Computed values

formula	symmetry	system	theory	remark	result
amorphous In-Ga oxide (In:Ga = 1:2)	-	Ga atom (neighbours O at 1.84, 1.85, 1.88, 1.95 and 2.07 Å; nearest metal Ga at 2.84 Å), defect-free, quenched sample 4	LAK ΔSCF on r²SCAN geometries	not checked against measurements; a learned potential made the glass	ΔEB(Ga 2p) with respect to the pristine-film Ga average -0.19 eV
2 added H at a regular Si-Si bond near the Si4O5N2/Si(001) interface	-	depth in Si = 1.0 Å, relative to interface 1	HISS	one site in one model; a metastable level in HSE06; its rebonding leaves an atom further out short of a bond; the defect moves or rebonds away from this site; the same calculation in HSE06 missed its lab check	thermodynamic transition level ε(+2/+1) relative to the Si valence band maximum 0.72 eV
amorphous Ga-Zn mixed oxide with a molar Ga-to-Zn ratio of 1:5	-	Zn atom (with a share of the trapped electrons; neighbours O at 1.94, 2.04 and 2.08 Å; nearest metal Zn at 2.40 Å; 4.01 Å from the defect) at interstitial H (charge -1; as a hydroxyl; nearest metals Zn at 2.3 Å, Zn at 2.3 Å, Ga at 2.4 Å, Zn at 2.4 Å and Zn at 2.6 Å)	r²SCAN	a learned potential made the glass; it may ionize in a larger cell; metals trap two of the electrons, and in HSE06 such forms are almost never as stable as charge +1	s-electron gain inside the atomic sphere vs. the same atom with no defect 0.07
4H-SiC	P63mc	Be on Si's site next to Cl on C's site, on the hexagonal site of C and the quasi-cubic site of Si, net spin 1 μB at charge 0 and 0 μB at charge -1	r²SCAN	depends on the cell's size	ΔQ (0/-1) 1.00 amu^½ Å; largest shift in atomic position between the relaxed 0 and -1 charge states 0.14 Å
gaseous InMe2(AsH3)	-	name: (arsine)dimethylindium	binary-encounter-Bethe (BEB) theory on G0W0 levels//ωB97X-D3(BJ)	this method missed its lab check	peak value of the total electron ionisation cross-section Q_ion 17.5 Å²
N2H4(ads) on Ru(0001) at a preadsorbed dmpd coverage of 1.3 nm⁻²	-	1.59 nm² cell, dmpd: 2,4-dimethylpentadienyl	RPBE//rev-vdW-DF2	the same calculation in rev-vdW-DF2 missed its lab check on clean surfaces; the clean surface's cell may differ in width	ΔE_ads relative to the clean surface (positive = weaker adsorption) 0.35 eV
2H-aluminum nitride	-	carbon–magnesium complex (C_{N}–Mg_{Al}), ground-state structure at each charge state q	HSE	the spin is unsure; not checked against measurements	relaxation volume ΔV_rel of the 0 charge state 8.7 Å^3; slope of the defect formation energy versus biaxial strain in the (001) plane (tensile positive) for charge state 0 -237 meV/%; strain sensitivity of the defect formation energy under [100] uniaxial tensile stress, signed minimum over orientations (q = 0) -106 meV/%; rate of change of the formation energy with uniaxial-stress tensile strain along [100], q = 0, highest value over orientations -40 meV/%
amorphous TiO2	-	reaction Ti-O + HBr → Ti-Br + H-O of one molecule with one Ti-O bond, at one 1.74 Å bond picked as typical, with the attacked Ti bonded to 6 O, and the leaving O to 2 Ti at an angle of 165° to the bond	r²SCAN on r²SCAN+rVV10 geometries	the same calculation in r2SCAN+rVV10 missed its lab check on reaction energies; a learned potential made the glass; other bonds change too; the search is unsure in glasses with a metal; the molecule splits at another bond first; the attacked bond doesn't fully break	reaction energy relative to the gas-phase molecule and the pristine glass (negative = exothermic) 2.10 eV
amorphous In-Ga mixed oxide with a molar In-to-Ga ratio of 1:5	-	Ga atom (with a share of the trapped electrons; neighbours O at 1.86, 1.93 and 1.98 Å; nearest metal Ga at 2.44 Å; 1.39 Å from the defect) at an O vacancy with one H 3.0 Å away (charge -1; as H on metal; the missing O was bonded to 3 Ga; the metals nearest to the vacant site are Ga at 1.4 Å, Ga at 1.7 Å, Ga at 2.2 Å, Ga at 3.5 Å and Ga at 3.5 Å)	r²SCAN	not checked against measurements; a learned potential made the glass; metals trap two of the electrons, and in HSE06 such forms are almost never as stable as charge +1; includes a lasting rearrangement of the glass; without the cell's charged background, about 0.2 eV higher per unit of positive charge; with the core hole its sign may differ	Ga 1s XPS binding energy shift (initial-state approximation) referenced to the mean of all Ga sites in the defect-free film 0.09 eV; Ga 1s binding energy shift in the initial-state approximation, relative to the same atom without the defect -0.23 eV
amorphous Ga-Zn mixed oxide with a molar Ga-to-Zn ratio of 2:1	-	Zn atom (neighbours O at 1.99, 2.02 and 2.04 Å; H at 1.71 Å; nearest metal Zn at 2.90 Å; 1.71 Å from the defect) at an O vacancy with one H 3.0 Å away (charge 0; as H on metal; the missing O was bonded to 2 Ga and 2 Zn; the metals nearest to the vacant site are Ga at 1.9 Å, Zn at 2.1 Å, Ga at 2.1 Å, Zn at 3.2 Å and Ga at 3.2 Å)	LAK on r²SCAN geometries	not checked against measurements; a learned potential made the glass; the isotropic part lacks core polarization; this form is never the stable one in HSE06	isotropic ⁶⁷Zn hyperfine coupling constant 44.1 MHz; ⁶⁷Zn hyperfine coupling Axx (smallest-magnitude principal value) 41.2 MHz; ⁶⁷Zn hyperfine principal value (intermediate in magnitude) 42.2 MHz; largest-magnitude principal value of the ⁶⁷Zn hyperfine tensor 49.1 MHz
polar Pca2₁ phase of Hf0.5Zr0.5O2 with 3.12 cat.% Be and compensating vacancies on 1.56% of O sites	-	(001) film, biaxial strain ε = +2%, one quasi-random cation arrangement in a Zr16Hf15BeO63 cell	r²SCAN+rVV10	-	⟨δ_polar⟩ of the anions from fluorite sites 0.213 Å
Ge4Se3S	P-1	Mo on Ge's site, an ordered alloy, on the 2i site with 1 S + 2 Se neighbours at a mean 2.53 Å	r²SCAN+rVV10	the spin is unsure	number of unpaired electrons in the +1 charge state 3; number of unpaired electrons in the 0 charge state 2; number of unpaired electrons in the -1 charge state 1; number of unpaired electrons in the -2 charge state 0.0; m_loc(Mo), q = +1, PAW-sphere projection 2.38 Bohr magnetons; m_loc(Mo), q = 0, PAW-sphere projection 1.74 Bohr magnetons
MoF5* dissociation into MoF4* and F* on Si-terminated Mo3Si(110) with 7.4 preadsorbed Cl atoms per nm²	-	simulation cell of 1.35 nm² in the surface plane	rev-vdW-DF2	this method missed its lab check on clean surfaces' barriers; the saddle has no imaginary mode on a rigid slab; the layer rearranges into a higher form than its reference, and a lower one may exist	transition-state energy relative to that on the clean surface, both referenced to the gas phase 2.06 eV
dinickel silicide	Pnma	hafnium diffusion by exchange with a vacancy, substitutional on the Ni site, paired with a Ni vacancy, b < a < c setting, chemical potentials limited by the elemental phases or spontaneous vacancy formation, competing compounds neglected	PBEsol on r²SCAN geometries	the same calculation in r2SCAN missed its lab check; diffusion in real samples may be far faster	Ni-rich activation energy for diffusion via equilibrium vacancies 2.73 eV; Si-rich activation energy for diffusion via equilibrium vacancies 1.80 eV
Zn-Mo codoped zincblende AlN with 25% and 8.33% of the cations replaced, respectively	-	0 GPa, Al32Zn12Mo4N48 quasirandom supercell, single configuration	GGA-PBEsol	not checked against measurements	unit-cell dimension a 4.455 Å
uncovered (111) face of palladium	-	Co atom (in C6H5CoO; bonded to 6 C, and to 2 Pd of the surface) of the adsorbed product of the step CoCp(CO)2 → Co(C5H5)(CO)* + CO*, 0.95 nm⁻² coverage	r²SCAN on r²SCAN+rVV10 geometries	may be in another magnetic state; the product may have lower forms	ground-state Bader charge of Co 0.58 e; Q_Bader of Co (final state, incl. core-hole charge) 0.42 e; Bader electrons gained by the adsorbate upon core-hole creation (overestimates the charge transfer) 1.09
Ti_Si–H complex near the interface of HfO2/SiO2 on Si0.75Ge0.25(001) strained to Si	-	distance into Si0.75Ge0.25 from interface 1: 3.2 Å (upper (001) face of Si0.75Ge0.25, SiO2 overlayer)	r²SCAN	one site in one model; this method missed its lab check	length of the Ti-H bond, charge -1 1.715 Å; harmonic Ti-H stretch wavenumber, charge state -1 1627 cm^-1; fundamental Ti-H stretch frequency (anharmonic), charge state -1 1572 cm^-1; harmonic Ti–deuterium stretch wavenumber, q = -1 1163 cm^-1; anharmonic Ti–D stretching-mode wavenumber (q = -1) 1135 cm^-1
the reaction Al(CH3CH(CH2)CH3)(dmap)* → Al(dmap)* + CH3CH(CH2)CH3* on Al-terminated Ni2Al3(10-11)	-	dmap: 1-dimethylamino-2-propoxide	optB88-vdW//rev-vdW-DF2	this method puts whole depositions too far uphill	reaction energy relative to isolated adsorbed species, without coadsorbate interactions 0.02 eV
conversion of adsorbed CHCHCHCHC and adsorbed oxygen into adsorbed CCHCHCHC and adsorbed OH on Pt(111)	-	-	rev-vdW-DF2	-	C-H separation at the saddle point for the dissociating bond 1.39 Å; r(H···O) of the newly forming bond in the transition structure 1.26 Å; magnitude of the imaginary frequency at the transition state in the rigid-slab approximation 1512 cm^-1; q_Bader(ads) at the TS -0.77 e; zero-point energy contribution to the forward activation barrier -0.14 eV
amorphous Al2O3 between TaN(001) electrodes	-	Al atom (bonded to 4 O at 1.78 to 1.90 Å and 1 N at 1.95 Å; 2.4 Å into the amorphous Al2O3 from the electrode's outer plane) in a stack	r²SCAN ΔSCF	atoms' shifts narrowly missed their lab check; one small model of the interface; the stack has a lower, rebuilt form; the shift's zero is unsure by a few tenths of an eV; the frozen core made Al's shifts 12% off in test molecules	aluminum 2p binding energy minus its average over the amorphous Al2O3 region 3 to 5.5 Å away from the metal -0.23 eV
Mo segregant at the Ta-terminated Cu(111)/WC-type TaN(0001) coincidence interface	-	Γ = 1/0.66 atoms/nm², 4:3 interface supercell, twisted by 30°, TaN lattice strained -0.6% and -0.6%	RPBE	not checked against measurements; an idealized interface, with no sites tried inside the TaN	segregation energy at the preferred site with respect to the substitutional position in bulk Cu (negative = exothermic) -1.10 eV
Ru/o-Hf0.5Zr0.5O2/Ru stack in short circuit ((111)-oriented Pca2_1 film, (0001)-oriented metal)	-	6 cation planes thick, ordered alloy, hcp Ru strained to fit the film, abrupt single-domain model, polarization counted from cubic fluorite, with Pt in place of the metal of the electrode's first plane at its top interface	PBEsol on r²SCAN+rVV10 geometries	not checked against measurements; such voltages were far off in lab checks, mostly with the wrong sign	built-in bias from the top-minus-bottom electron barrier difference at zero electric displacement 0.26 V
transition state in the aqueous cleavage of the Si-Ge bond of SiH2(GeH3)-GeH3 (a cluster model of SiGe) by HF	-	no further explicit waters, etchant at 1 mol/L, direct path with no adduct; at this point: Si-F forms, Si-Ge breaks and H transfer	B3LYP-D4/C-PCM	-	Si–Ge_LG distance (LG: leaving group) 2.709 Å; imaginary frequency magnitude 849 cm^-1; forming Si–F bond distance 2.478 Å; angle θ between the incipient bond and the bond to the leaving group (LG) 75 degrees
In-Ga-Zn oxide (amorphous, 2:1:3 metal atomic ratio)	-	O atom (bonded to 1 Ga and 3 Zn; 3.02 Å from the defect) at interstitial H (charge +1; as a hydroxyl; nearest metals Zn at 2.6 Å, Ga at 2.8 Å, In at 2.8 Å, In at 2.8 Å and Ga at 2.9 Å)	r²SCAN	not checked against measurements; a learned potential made the glass; includes a lasting rearrangement of the glass; without the cell's charged background, about 0.2 eV higher per unit of positive charge; with the core hole its sign may differ	O 1s XPS binding energy shift (initial-state approximation) referenced to the mean of all O sites in the defect-free film 0.33 eV; O 1s binding energy shift in the initial-state approximation, relative to the same atom without the defect 0.15 eV